According to DFT (r2SCAN), an O atom (bonded to 1 In and 2 Ga; 2.98 Å from the defect) at an O vacancy (charge 0; the missing O was bonded to 4 In; nearest metals In at 1.8 Å, In at 1.9 Å, In at 2.3 Å, In at 2.8 Å and Zn at 3.8 Å) in amorphous multicomponent oxide with In, Ga and Zn cations in a mole ratio of 3:1:1 (remark: not checked against measurements; a learned potential made the glass; the structure isn't a minimum in HSE06; includes a lasting rearrangement of the glass; with the core hole its sign may differ) has an initial-state O 1s binding-energy shift (relative to its element's mean in the defect-free film) of 0.31 eV and an initial-state O 1s binding-energy shift (relative to the same atom without the defect) of 0.07 eV.
According to harmonic transition-state theory on optB88-vdW//rev-vdW-DF2, SiCl4* scission to SiCl3* + Cl* on Si-terminated IrSi (011) (axis convention b < a < c) precovered by 10.2 P nm⁻² (1.57 nm² cell) (remark: the same calculation in rev-vdW-DF2 missed its lab check on clean surfaces' barriers; DFT didn't follow the whole path) has a log10 of the forward rate constant in s⁻¹ (200 °C) of 5.1, a log10 of the forward rate constant in s⁻¹ (300 °C) of 6.3, a log10 of the forward rate constant in s⁻¹ (400 °C) of 7.2 and a log10 of the reaction probability per collision from the gas (300 °C) of -5.7.
According to optB88-vdW//rev-vdW-DF2, the surface reaction SiH3OC(CH3)(CHC(CH3)(O))_ads → acac_ads + SiH3_ads on Ir(100) (acac: acetylacetonate) (remark: the same calculation in rev-vdW-DF2 missed its lab check; the path may rise further; it probably has a faster way to split; only an estimate, as no saddle converged; a reactant or product has no intact minimum; further bonds break past the saddle) has an energy of the transition state relative to the gas-phase reactant of -1.94 eV.
At the rev-vdW-DF2 level, CH3OH* → CH3* + OH* on Mo(321) precovered with 10.8 F atoms/nm² (1.11 nm² cell) (remark: this method missed its lab check on clean surfaces' barriers; a structure isn't fully relaxed) shows an activation barrier from the adsorbed reactant of 1.14 eV, a reverse activation barrier from the separately adsorbed products of 2.09 eV, an energy of the transition state relative to the gas-phase reactant of 0.50 eV and an energy of the transition state less that on the clean surface, both relative to the gas of 0.75 eV.
At the r²SCAN molecular dynamics level, a PKA on the S sublattice of molybdenum disulfide (2H polytype, bonded to 3 Mo, 150-atom cell at 0 K, at r2SCAN+rVV10's lattice, kicked along [-1 0.24 0.76 0.03], 38° from pointing at a bonded neighbour, on a line that passes 0.9 Å from the S atom 3.0 Å ahead) (remark: not checked against measurements; from the kinematics of one head-on collision with a free atom) shows a minimum H ion energy to give the threshold recoil (for any lasting damage) of 152 eV, a minimum He ion energy to give the threshold recoil (for any lasting damage) of 45.6 eV, a minimum B ion energy to give the threshold recoil (for any lasting damage) of 23.9 eV, a minimum F ion energy to give the threshold recoil (for any lasting damage) of 19.3 eV, a minimum Ar ion energy to give the threshold recoil (for any lasting damage) of 18.2 eV and a minimum As ion energy to give the threshold recoil (for any lasting damage) of 21.4 eV.
According to r²SCAN+rVV10, the band of the W-O stretch of O bonded to Hf and three W (the 2nd highest in wavenumber of 3 such; one mode per cell) at the reacting site after the step HfCl4 → HfCl3* + Cl* on W(110) bearing 0.5 ML O at threefold hollow sites in a (2×1) arrangement (1.1 nm² cell) (remark: the product may have lower forms) has a mean length of the stretching bonds of 2.086 Å and a Cartesian force constant between the bond's two atoms (along the bond) of 10.5 eV/Å².
At the r²SCAN ΔSCF on r²SCAN+rVV10 geometries level, a Cl atom (bonded to Mo, and to Ta of the surface; Cl-Mo 2.42 Å, Cl-surface Ta 2.40 Å) of intact adsorbed MoOCl4 on adsorbate-free cubic-phase TaN(100) with structural distortion (coverage 0.65 per nm²) (remark: not checked against measurements; the thin slab distorts; the surface is metastable, as it has a lower form; partly dissociated, with a bond stretched by over 18%; the slab is probably too thin, so it may be 0.4 eV off; at best metastable, as a reacted form is lower) shows a core-level Cl 2p3/2 binding-energy shift (relative to Cl bonded to Mo in gaseous MoOCl4, after adding the adsorbate-free surface's work function) of -3.19 eV, an initial-state part of the Cl 2p3/2 shift (relative to Cl bonded to Mo in gaseous MoOCl4, after adding the adsorbate-free surface's work function) of -1.14 eV and a final-state (screening) part of the Cl 2p3/2 shift (relative to Cl bonded to Mo in gaseous MoOCl4, after adding the adsorbate-free surface's work function) of -2.05 eV.
According to LAK with a full core hole on r²SCAN geometries, an O atom (neighbours Ga at 1.88 Å (which has 5 O), Ga at 2.01 Å (5 O), Ga at 2.03 Å (5 O), Zn at 2.18 Å (5 O)) in amorphous multicomponent oxide with In, Ga and Zn cations in a mole ratio of 1:3:2 (defect-free, quenched sample 7, 1 eV broadening, energy scale calibrated to ZnO's measured peak) (remark: not checked against measurements; a learned potential made the glass) has a peak cross-section of the O K-edge absorption (1st of 2 peaks) of 1.37 Mb and a peak cross-section of the O K-edge absorption (2nd of 2 peaks) of 0.79 Mb.
At the DFT (PBEsol) level, a 2-atom Re cluster on Cu(111) (lowest form found, unreacted with the surface) (remark: the same calculation in r2SCAN+rVV10 missed its lab check) shows a binding energy per atom against isolated adatoms (positive if bound) of 1.75 eV, an energy to detach one atom as an isolated adatom of 3.50 eV, an energy per atom relative to the bulk metal of 3.71 eV and a binding energy per atom against free atoms (positive if bound) of 5.07 eV.
According to DFT (PBEsol), the band of the Rh-O stretch of O bonded to Mo and Rh (2 modes per cell) at the reacting site before the step MoO2Cl* → MoO2* + Cl* (earlier: MoO2Cl2 dissociates at its bond to Cl) on bare Rh(111) (1.0 nm² cell) (remark: such values missed their lab check in r2SCAN+rVV10) has a harmonic wavenumber (intensity-weighted mean) of 378 cm-1.
At the PBEsol on HSE06 geometries level, interstitial Co in α-Al2O3 (R-3c) (charge +1, spin 1, about S6 symmetry, nucleus: O with 4 Al at 1.85 to 1.98 Å, 4.64 Å from the atom with the most spin, mean of 6 alike) shows an isotropic ¹⁷O hyperfine coupling a of -0.98 MHz, an axial ¹⁷O hyperfine coupling b (A∥ = a + 2b) of -0.22 MHz, a quadrupole coupling eQVzz/h of ¹⁷O of 2.23 MHz and a net spin on the atom (in its Voronoi cell) of 0.002 electrons.
At the r²SCAN+rVV10//rev-vdW-DF2 level, CH3 adsorbed on Ru(10-15) precovered with 2.4 Me-amd per nm² (1.69 nm² cell, Me-amd: N,N'-dimethylacetamidinate) (remark: the same calculation in rev-vdW-DF2 missed its lab check on clean surfaces; the clean surface's cell may differ in width) shows a change in adsorption energy from the clean surface (positive if weaker) of 0.59 eV.
At the DD-PBE0 on HSE06 geometries level, a defect pair of a Zn-on-Ga substitution and a Zn-on-Ga substitution (Zn_Ga–Zn_Ga) in hexagonal gallium nitride (charge -1, spin 1/2, about Cs symmetry, nucleus: Zn with 4 N at 1.99 to 2.06 Å, part of the defect, 2.06 Å from the atom with the most spin, mean of 2 alike) shows a quadrupole coupling eQVzz/h of ⁶⁷Zn of 23.5 MHz and a net spin on the atom (in its Voronoi cell) of 0.038 electrons.
At the hybrid DFT (HSE06) level, a defect pair of a S-on-O substitution and a Ca-on-Hf substitution (S_O–Ca_Hf) in baddeleyite-type hafnium oxide (charge +1, spin 1/2, on the O site with 3 Hf at a mean 2.08 Å, about C1 symmetry, nucleus: O with 1 S at 2.09 Å and 3 Hf at 2.15 to 2.20 Å, 2.09 Å from the atom with the most spin) (remark: this charge is never the stable one) shows a net p spin on the atom (in its PAW sphere) of 0.202 electrons.
At the hybrid DFT (HSE06) level, a silicon dangling bond with two O back-bonds and one Si back-bond near the SiO2/Si(001) interface (model no. 2) (0.9 Å into the amorphous SiO2 from interface 1, total charge -1, reaction: Si-H → bare Si + H in a nearby bond) (remark: one path at one site in one model; the bonds that change differ from those named; this method missed its lab check) shows an energy of the final state relative to the neutral passivated site alone and an electron at the conduction edge of Si of 2.81 eV.
At the r²SCAN with semicore states level, an O atom (bonded to 3 Ga at 1.83 to 2.02 Å) in amorphous multicomponent oxide with In, Ga and Zn cations in a mole ratio of 1:4:1 (defect-free, quenched sample 8) (remark: such values missed their lab check; a learned potential made the glass) shows a quadrupole coupling C_Q of ¹⁷O of 4.97 MHz.